DFT results

Electrons in Pt3Bi2Se2 (I213) was studied in r2SCAN + spin-orbit coupling (remark: The undoped crystal's own electrons and holes change the coefficient by 10 μV/K or more up to 10²¹ per cm³ at 300 K, up to 10²¹ at 600 K and up to 10²¹ at 900 K, and the second set's often at heavier doping and lower temperature too. Those values hang on the overlap, and on giving electrons and holes the same relaxation time. r2SCAN can close a real gap. HSE06 gives these bands no gap), where its thermopower S with 1e+18 carriers/cm³ at 600 K equals -11 uV/K, its thermopower S with 1e+19 carriers/cm³ at 600 K equals -11 uV/K, its thermopower S with 1e+20 carriers/cm³ at 600 K equals -10 uV/K and its thermopower S with 1e+21 carriers/cm³ at 600 K equals -4 uV/K.

Se4V5 (C2/m) (at a temperature of 600 K) was studied in DFT (r2SCAN) (remark: metallic, and in good metals electrons carry most of the heat; the lattice part leaves out scattering by electrons, so may be too high), where its lattice contribution to the thermal conductivity equals 3.7 W/m·K, its kL (no isotope scattering) equals 3.7 W/m·K, its lattice thermal conductivity κL for 100 nm grains equals 2.8 W/m·K, its lattice thermal diffusivity equals 1.7 mm²/s, its ρc_v equals 2.21 MJ/(m³ K) and its specific-heat-weighted anharmonic phonon linewidth in percent of frequency equals 1.5.

Within DFT (r2SCAN), AlMnS7Sm3 (P63) (at a temperature of 300 K) is found to have a lattice contribution to the thermal conductivity of 1.9 W/m·K, a kL (no isotope scattering) of 1.9 W/m·K, a lattice thermal conductivity κL for 100 nm grains of 1.3 W/m·K, a lattice thermal diffusivity of 1.1 mm²/s, a ρc_v of 1.74 MJ/(m³ K) and a specific-heat-weighted anharmonic phonon linewidth in percent of frequency of 2.4.

P-type transport in Ca2IN (P63/mmc) was studied in r2SCAN + spin-orbit coupling, where its thermopower S with 1e+18 carriers/cm³ at 600 K equals 719 uV/K, its thermopower S with 1e+19 carriers/cm³ at 600 K equals 522 uV/K, its thermopower S with 1e+20 carriers/cm³ at 600 K equals 335 uV/K and its thermopower S with 1e+21 carriers/cm³ at 600 K equals 194 uV/K.

Within r2SCAN + spin-orbit coupling, p-type transport in ordered CaTe0.8S0.2 (Immm) is found to have a thermopower S with 1e+18 carriers/cm³ at 600 K of 496 uV/K, a thermopower S with 1e+19 carriers/cm³ at 600 K of 303 uV/K, a thermopower S with 1e+20 carriers/cm³ at 600 K of 143 uV/K and a thermopower S with 1e+21 carriers/cm³ at 600 K of 47 uV/K.

AlMnNiTi (F-43m) (at a temperature of 300 K) was studied in DFT (r2SCAN), where its frequency at which the normalised accumulated lattice thermal conductivity for 100 nm crystallites reaches 50% equals 171 cm-1 and its frequency at which the normalised accumulated lattice thermal conductivity for 100 nm crystallites reaches 90% equals 267 cm-1.

Ca2OTe (P4/nmm) was studied in DFT (r2SCAN), where its phonon free energy at 50 K equals 38 meV/atom, its phonon free energy at 100 K equals 34 meV/atom, its phonon free energy at 200 K equals 17 meV/atom, its phonon free energy at 298 K equals -10 meV/atom, its phonon free energy at 600 K equals -135 meV/atom and its phonon free energy at 1000 K equals -360 meV/atom.

P2S6Ti (R3) was studied in r2SCAN and r2SCAN+rVV10 (remark: signs depend on the cell's orientation), where its r22^el equals -2.00 pm/V, its r41^el equals 0.00 pm/V, its r13^el equals 0.07 pm/V, its r33^el equals -0.18 pm/V, its r11^el equals -0.02 pm/V and its r51^el equals 0.12 pm/V.